Crystal; System; Functional; Result
gaseous FeCl2; name: iron dichloride; ωB97M-V without VV10//ωB97X-D3(BJ); dipole moment 0.00 D
gaseous Ru(guan)2; guan: N,N'-diisopropyl-2-dimethylamidoguanidinato; PBE0-D3(BJ); "dipole moment 0.00 D; HOMO eigenvalue -4.46 eV; computed energy difference between the LUMO and the HOMO 3.55 eV; vibrational zero-point energy 1524.0 kJ mol⁻¹; standard molar entropy at 298 K 820 J/(mol K); strongest infrared absorption peak, harmonic wavenumber 1533 cm^-1"